DFT results

With r²SCAN+rVV10, we obtain for MeNH2 adsorbed on Si(100)-(2×1), with one Cl on each dimer atom (molecularly adsorbed at 0.85 per nm²) a slab deformation energy of 1.57 eV, an E_def(adsorbate) of 0.05 eV, an interaction energy of adsorbate and substrate frozen in their adsorbed geometries of -2.02 eV and a nonlocal correlation contribution to the adsorption energy (dispersion) of -0.29 eV.